Cd1 Sn1 Te2 in No. 166
functional: PBE
remark: doubtful: it includes the strain energy of another functional's geometry
formation energy per atom: -0.2 eV/atom

beta-quartz SiO2
functional: r2SCAN+D3(BJ)
formation energy per atom: -3.1 eV/atom
experiment: SiO2 (phase not stated): formation enthalpy -910.9 kJ/mol (298.15 K, solid)